Task: estimate the r²SCAN result for a Ga atom (bonded to 4 O; 3.43 Å from the defect) at two interstitial H from a split H2 (charge 0; as one H on metal and a hydroxyl; the metals nearest to either H are Zn at 1.7 Å, Zn at 1.8 Å, Ga at 2.3 Å, Zn at 2.5 Å and In at 2.7 Å) in amorphous InGaZnO_x (In/Ga/Zn molar ratio 1/3/6) (remark: such values missed their lab check; a learned potential made the glass; the sign means little, as η is near 1).
Answer: ⁷¹Ga quadrupolar coupling constant C_Q -12.6 MHz and EFG asymmetry parameter η 0.96

Q: What does B2GP-PLYP-D3(BJ)//ωB97X-D3(BJ) give for the gas-phase dissociative ionization e⁻ + SeMe(tBu) → Se(tBu)⁺ + CH3 + 2 e⁻ (remark: not checked against measurements)?
A: The thermochemical threshold Eth(0 K) is 10.94 eV.

Task: estimate the r²SCAN result for an O atom (bonded to 2 Ga and 2 Zn; to 1 Ga and 2 Zn without the defect; 3.72 Å from the defect) at interstitial H (charge +1; as a hydroxyl; nearest metals Ga at 2.3 Å, Zn at 2.4 Å, Ga at 2.5 Å, Ga at 2.5 Å and Zn at 2.6 Å) in a-Ga-Zn-O (cation ratio Ga:Zn = 2:1) (remark: not checked against measurements; a learned potential made the glass; without the cell's charged background, about 0.2 eV higher per unit of positive charge; with the core hole its sign may differ).
Answer: initial-state O 1s core-level binding energy shift relative to the O average in the defect-free film -0.64 eV and initial-state O 1s core-level shift (CLS) from the same atom's binding energy in the pristine structure 0.20 eV

Task: estimate the PBEsol + non-self-consistent spin-orbit coupling on rescaled r2SCAN geometries result for an isolated 1.12 nm thick (110) slab of trimolybdenum silicide (Mo₃Si) (Pm3̄n, No. 223) (thickness 13 atomic layers, two Si-terminated surfaces, T = 300 K, I ∥ [11̄0]) (remark: not checked against measurements).
Answer: ballistic electrical conductance per unit transverse length 6.07 G₀/nm, Sharvin conductance per unit area 0.421 ×10¹⁵ S/m², ballistic conductance per area normalized to the bulk value 0.552 and σ/σ_bulk in the constant relaxation time approximation with τ = τ_bulk 0.286

Q: What does r²SCAN give for a F atom occupying an O lattice site complexed with the H interstitial in quartz (silica) (P3₂21, No. 154) (spin magnetic moments of 1 and 0 μB in charge states +1 and 0, respectively) (remark: one charge is never the lowest (negative U); one vibration describes it poorly; from an extrapolated curve; such values missed their lab check)?
A: The SHR in charge state +1, from the geometry of charge state 0 is 41.

Task: estimate the rev-vdW-DF2//r2SCAN+rVV10 result for the etch step *ReO2 + *O → ReO3(g) (the Re is an adatom, and takes O from the terrace) on Re(0001) with 3.8 O per nm² on its terrace (1.05 nm² cell) (remark: not checked against measurements; a higher saddle may lie on the way).
Answer: activation barrier 1.01 eV and reverse reaction barrier with the products still adsorbed 0.38 eV

Q: What does r2SCAN on HSE06 geometries give for Ba on Hf's site next to interstitial Cu in monoclinic HfO2 (P21/c) (charge +1, spin 1, about C1 symmetry, nucleus: O with 1 Cu at 1.93 Å and 3 Hf at 2.11 to 2.22 Å, 1.93 Å from the atom with the most spin)?
A: The ¹⁷O NQCC is -3.45 MHz and the Voronoi spin population of the atom is 0.105 electrons.

Task: estimate the GGA-PBEsol result for the band of the Si-N stretch of N bonded to two C and Si (one mode per cell) at the reacting site before the step O-H* + O-SiMe2(NMe2)* → (O)2SiMe2* + HNMe2 (earlier: SiMe2(NMe2)2 binds at O-H and loses NMe2 as HNMe2) on hydroxyl-covered (0001) face of alpha-Al₂O₃ with 15.3 bridged OH groups/nm² (simulation cell of 1.4 nm²).
Answer: average interatomic distance in the bonds that stretch 1.774 Å

Q: What does LC-ωPBE-D3(BJ)/SMD//B3LYP-D4 give for Mo-O bond breaking by F⁻(aq) in MoO₃ modeled as a MoO₂(OH)-OMoO₂OH cluster (1 M etchant, 3 more waters treated explicitly, bond from the metal to the incoming group forms first) (remark: this method missed its lab check; the metal has fewer neighbors than in many solids, so may react far more easily than its film; the metal may hold too few waters; ωB97M-V's barriers on metals are below measured ones; forms with a further bridge, which can be much lower, were left out)?
A: The Δ‡G at 25 °C (greatest increase from the reactants or any preceding local minimum) is 31.9 kJ/mol and the log10(k_Eyring/s⁻¹) per bond at 25 °C with 1 mol/L etchant is 7.2.

Q: What does HSE06 (partly with r2SCAN force constants) + T-matrix and Boltzmann transport give for a Ru atom occupying an In lattice site in bixbyite indium oxide (Ia3̄, No. 206) (In site of S₆ symmetry, q = +2, 3 unpaired e⁻, no free-carrier scattering, nd = 1×10²⁰ cm⁻³) (remark: the same calculation in r2SCAN missed its lab check on dopants that give free carriers; the defect's scattering is probably a little low; leaves out scattering by the defect's spin or reorientation; the change in the bonds probably reaches beyond the atoms calculated)?
A: The κ_lat at room temperature with the defect modeled as a pure force-constant perturbation is 11.8 W/(m K).

Q: What does LAK on r2SCAN geometries give for a Zn atom (bonded to 4 O; 3.40 Å from the defect) at an O vacancy with one H 2.2 Å away (charge -1; as H on metal; the missing O was bonded to 1 In, 1 Ga and 2 Zn; the metals nearest to the vacant site are Zn at 1.4 Å, Ga at 1.5 Å, Zn at 2.0 Å, In at 2.4 Å and Zn at 3.4 Å) in amorphous In-Ga-Zn oxide (In:Ga:Zn = 4:2:3) (remark: such values missed their lab check; a learned potential made the glass; it may ionize in a larger cell; metals trap two of the electrons, and in HSE06 such forms are almost never as stable as charge +1)?
A: The C_Q(⁶⁷Zn) is 8.0 MHz.

Q: What does optB88-vdW//rev-vdW-DF2 give for the reaction Ni(Cp)* + H* → Ni* + CpH* on Ni/Si-terminated NiSi(010) (axes b < a < c) (remark: the same calculation in rev-vdW-DF2 missed its lab check; the surface itself rearranges; the saddle is only one stage's, and another may be higher; DFT didn't follow the whole path)?
A: The transition-state energy relative to the separately adsorbed reactants is 0.94 eV.

Q: What does RPBE at r2SCAN's lattice give for B on Si's site next to a vacancy of C in 3C-SiC (F-43m) (3C polytype, charge +1, C3v symmetry)?
A: The mean B–C distance (defect B to 3 C neighbours) is 1.633 Å.

Q: What does PBEsol ΔSCF on r2SCAN+rVV10 geometries give for a C atom (in C11H20O2; bonded to H and 2 C) of reacted 2,2,6,6-tetramethyl-3,5-heptanedione (enol) (inserted into a surface Si-N bond) on NH₂/NH-terminated a-Si₃N₄ (4.3 NH₂ nm⁻², 4.3 NH nm⁻²) (0.43 nm⁻² coverage) (remark: not checked against measurements; one small patch, and a learned potential made the glass; the surface is metastable, as it has a lower form; other products may be lower)?
A: The core-level C 1s binding-energy shift (relative to C bonded to H and 2 C in gaseous Hthd) is -1.75 eV.

Task: estimate the ωB97M-V/SMD//B3LYP-D4 result for the aqueous cleavage of the Si-H bond of SiF3-H by HF2⁻ with NH4⁺ (3 further explicit waters, etchant at 1 mol/L, its parts already together, associative path) (remark: this method missed its lab check; no saddle was found, so a constrained structure stands in for it).
Answer: Gibbs energy of activation for TS1 measured from the separated reactants (Si-O formation and H transfer, 25 °C) 31.7 kJ/mol

Task: estimate the RPBE result for an ordered alloy with N substituting for 1 of 8 P atoms in indium phosphide (InP) (F4̄3m, No. 216) (charge-neutral In₈P₇N cell with F4̄3m symmetry, under [111] uniaxial tensile stress, remaining stresses zero) (remark: the structure may change to another form before the highest stress).
Answer: σ_true (tension, ε = 20.9%) 6.71 GPa

Q: What does HSE06 on r2SCAN geometries give for an O atom (bonded to 1 In and 2 Ga; 2.48 Å from the defect) at interstitial H (charge +1; as a hydroxyl; nearest metals Ga at 2.4 Å, Ga at 2.5 Å, Ga at 2.5 Å, Ga at 2.6 Å and In at 3.2 Å) in a-In-Ga-O (cation ratio In:Ga = 1:1) (remark: such values missed their lab check; a learned potential made the glass)?
A: The ¹⁷O quadrupole coupling constant (C_Q) is 5.49 MHz.

Task: estimate the r2SCAN molecular dynamics result for the recoil ejection of GeH2SiF3 from the surface of H-passivated Si₀.₅Ge₀.₅(100)-2×1 (one H on every dimer atom) after an uptake of 4.9 HF/nm² (single trajectory, recoil energy 4.507 eV, whole GeH₂SiF₃ group kicked along the outward surface normal, 1 Ge–Si bond to the surface, group's Ge atom 1.66 Å below the topmost atom, 1.22 nm² cell, 0 K) (remark: may be off, as the trajectory didn't conserve energy well).
Answer: perpendicular kinetic energy E⊥ of GeH₂SiF₃ at 625.3 fs 0.19 eV, perpendicular kinetic energy E⊥ of GeH₂SiF₃ at 712.3 fs 0.33 eV and perpendicular kinetic energy E⊥ of GeH₂SiF₃ at 790.3 fs 0.34 eV

Q: What does r²SCAN give for Cu interstitial at the As-core 90° Shockley partial dislocation in aluminum arsenide (AlAs) (F4̄3m, No. 216) (Burgers vector 1/6⟨112⟩, line along ⟨110⟩, glide plane (111), core structure: glide set, with the double-period reconstruction, one defect per 16.1 Å of line) (remark: not checked against measurements; includes the potential of a charged line, which depends on the cell)?
A: The (-1/-3) transition level above the bulk valence band maximum for the defect at the dislocation core is 0.86 eV.

Task: estimate the r2SCAN+rVV10 result for GaN(101̄0) with one NH₂ on each top Ga and one H on each top N, after adsorption of 2.0 HCl per nm² (cell area 0.99 nm²).
Answer: mean Bader charge of added H bonded to 1 N 0.48 e and mean H-N bond distance for added H coordinated to 1 N 1.050 Å

Task: estimate the optB88-vdW//rev-vdW-DF2 result for the surface reaction CH₃CH₂OH_ads → CH₃CHOH_ads + H_ads on Mo(110) with 8.9 × 10¹⁴ cm⁻² of preadsorbed Cl (A = 1.12 nm²) (remark: not checked against measurements; the layer rearranges into a higher form than its reference, and a lower one may exist; an adsorbed state may be short-lived).
Answer: reaction energy for separately adsorbed reactants and products 1.41 eV

Task: estimate the r2SCAN+rVV10//rev-vdW-DF2 result for Al(CH₃)₂* dissociation into Al(CH₃)* and CH₃* on Rh(100) (remark: the same calculation in rev-vdW-DF2 missed its lab check; the saddle is mainly another motion than the bond's breaking).
Answer: energy barrier for the surface reaction from the adsorbed initial state 0.06 eV

Q: What does HSE06-D3(BJ) on r2SCAN+rVV10 geometries give for one CH₄ molecule on free-standing graphene with a six-atom pore (one ring) (split apart and chemisorbed) (remark: one such state, which may not be the lowest)?
A: The maximum magnitude of an atomic moment opposed to the main moment, PAW-sphere integrated is 0.55 μB and the magnitude of the largest atomic moment in its PAW sphere is 0.55 μB.

Q: What does CCSD(T)//ωB97X-D3(BJ) give for the gas-phase EI fragmentation CrOCl₄ + e⁻ → [CrCl₄]⁺ + O + 2e⁻ (remark: not checked against measurements; some of this molecule's thresholds have a large triples correction)?
A: The thermochemical threshold Eth(0 K) is 12.33 eV.